DFT results

formula & space group & case & functional & net magnetization [μB/atom] & measured \\
\hline
HfVO₄ & P4/mmm, tetragonal & - & revPBE & 0.17 & - \\
alpha-MnTe & P63/mmc & -2% biaxial strain in the (0001) plane & HSE06 & 0.00 & - \\
Rb₂ZnNiCl₆ & P3̄m1, trigonal & - & r²SCAN & 0.20 & - \\
Ca2RuNbO6 & P4/mmm & on the lattice of Sr2RuNbO6 & PW91 & 0.11 & - \\
MnCo2Pd & P4mm & +3% uniaxial strain along [110], other dimensions held & GGA-PBE & 1.86 & - \\
MnFe2Ni9 & P4/mmm & +3% biaxial strain in the (110) plane, other dimensions held & GGA-PBE & 1.20 & - \\
Sc₄FeAu₉Si₇ & P6̄, hexagonal & - & GGA-PBE & 0.16 & - \\
rock-salt EuS & Fm-3m & -1.6% uniaxial strain along [111] & GGA-PBE & 3.48 & unstrained EuS (NaCl type, Fm-3m): saturation moment per atom = 3.44 μB (0 K) \\